cubic HfC(100) covered by body-centered cubic Nb(100) was studied in r2SCAN+rVV10, where its work of interfacial separation equals 4.52 J m⁻², its shortest film–substrate distance equals 2.15 angstrom and its contact potential equals -0.495 eV.

cubic HfRu(110) covered by orthorhombic Y3Ge4(001) was studied in r2SCAN+rVV10, where its work of interfacial separation equals 2.99 J m⁻², its shortest film–substrate distance equals 2.55 angstrom and its contact potential equals -0.472 eV.

Fm-3m CsF(100) on I4/mmm Ca4Bi2O(001) was studied in r2SCAN+rVV10, where its work of interfacial separation equals 0.530 J m⁻², its shortest film–substrate distance equals 2.22 angstrom and its interfacial dipole equals -3.59 eV.

Within r2SCAN+rVV10, orthorhombic MoO3(100) covered by cubic Cu3VS4(110), lattice match 2 is found to have a work of interfacial separation of 0.559 J m⁻², a shortest film–substrate distance of 1.83 angstrom and an interfacial dipole of -1.79 eV.

orthorhombic MgTi2O5(001) covered by hexagonal Cd(10-11) was studied in r2SCAN+rVV10 (remark: this method failed a lab check: work of separation), where its work of interfacial separation equals 0.640 J m⁻².

tetragonal Co2B(101) covered by tetragonal Fe2B(101) was studied in r2SCAN+rVV10, where its work of interfacial separation equals 6.21 J m⁻², its shortest film–substrate distance equals 2.05 angstrom and its contact potential equals -0.293 eV.

cubic BaSnO3(110) covered by trirutile-type Bi2MgO6(110) was studied in r2SCAN+rVV10, where its work of interfacial separation equals 1.85 J m⁻², its shortest film–substrate distance equals 2.00 angstrom and its interfacial dipole equals 0.777 eV.

Within r2SCAN+rVV10, rhombohedral Bi2Te3(0001) covered by orthorhombic Cu2ZnSiS4(110) is found to have a work of interfacial separation of 0.261 J m⁻², a shortest film–substrate distance of 2.88 angstrom and an interfacial dipole of 0.422 eV.

t-ZrO2(101) covered by hexagonal CdSe(10-10), lattice match 3 was studied in r2SCAN+rVV10, where its work of interfacial separation equals 0.473 J m⁻², its shortest film–substrate distance equals 2.25 angstrom and its interfacial dipole equals 0.502 eV.

tetragonal KN3(100) covered by face-centered cubic Au(111), lattice match 2 was studied in r2SCAN+rVV10 (remark: this method failed a lab check: work of separation), where its work of interfacial separation equals 0.451 J m⁻².

cubic PbSe(110) covered by cubic Mg2Ge(110), lattice match 3 was studied in r2SCAN+rVV10, where its work of interfacial separation equals 1.22 J m⁻², its shortest film–substrate distance equals 2.71 angstrom and its interfacial dipole equals 0.120 eV.

Within r2SCAN+rVV10, Pm-3m PbTiO3(110) on F-43m GaAs(110) is found to have a work of interfacial separation of 1.36 J m⁻², a shortest film–substrate distance of 1.92 angstrom and an interfacial dipole of -1.48 eV.

Within r2SCAN+rVV10, cubic ZrO2(110) covered by cubic MgS(100), lattice match 2 is found to have a work of interfacial separation of 0.995 J m⁻², a shortest film–substrate distance of 1.97 angstrom and an interfacial dipole of 1.03 eV.

Within r2SCAN+rVV10, P-4m2 AlInAs2(001) [zincblende (100)] on F-43m ZnS(100) is found to have a work of interfacial separation of 0.608 J m⁻², a shortest film–substrate distance of 2.43 angstrom and an interfacial dipole of -0.275 eV.

cubic SrTiO3(110) covered by cubic GaAs(110), lattice match 4 was studied in r2SCAN+rVV10, where its work of interfacial separation equals 0.534 J m⁻², its shortest film–substrate distance equals 1.81 angstrom and its interfacial dipole equals 0.0988 eV.

Within r2SCAN+rVV10, rhombohedral Te4O9(0001) covered by cubic RuAl(110), lattice match 2 (remark: this method failed a lab check: work of separation) is found to have a work of interfacial separation of 1.52 J m⁻².